First-principles data

PBEsol on HSE06 geometries gives Re_Ga in GaN (gallium nitride) (charge +3, spin 1/2, about Cs symmetry, nucleus: Ga with 4 N at 1.91 to 2.09 Å, 3.29 Å from the atom with the most spin) (remark: the isotropic part lacks core polarization) an isotropic hf interaction constant a of ⁶⁹Ga of 2.80 MHz and an axial hyperfine coupling constant b of ⁶⁹Ga (with A∥ = a + 2b) of 0.63 MHz.